Calculated properties

GaSbO4 (space group I4_1md, No. 109) was studied in r2SCAN meta-GGA, where its electron effective mass for density of states calculations equals 0.26 m₀, its CB effective density of states at room temperature equals 3.2e+18 cm^-3, its energy difference between the first and second conduction bands equals 3.22 eV, its effective hole mass equals 1.6 m₀, its hole DOS effective mass equals 1.5 m₀ and its valence-band effective DOS at room temperature equals 4.7e+19 cm^-3.
Within r2SCAN+rVV10 shifted to the HSE06 gap, rubidium bismuth beryllium sulfide (RbBiBeS3) (space group P2_1/m, No. 11) is found to have a refractive index at 589 nm in a direction 17° from the a axis of 2.33, a refractive index n_b at 589 nm of 2.65 and a refractive index at 589 nm at 33° to the c axis of 2.69.